First-principles data

formula  space group  method  remark  formation energy referenced to the I4/mmm phases of Ni5AuIn2 and Ni5AuCo2 [meV/atom]
Ni10Au2InCo3  Pmmm  hybrid DFT (HSE06)  doubtful: it includes the strain energy of another functional's geometry  34.82